First-principles data

intermetallic SnPb3 in P-4m2, No. 115 by SCAN (remark: doubtful) => mean Fermi velocity 6.252 10⁵ m/s
C, two-dimensional structure, uniaxially strained in-plane by +1%, normal to a shortest lattice vector, remaining dimensions unchanged by rSCAN (remark: doubtful: the k-mesh, or the interpolation on it, may be too coarse; without LO-TO splitting) => top optical phonon 1601 cm⁻¹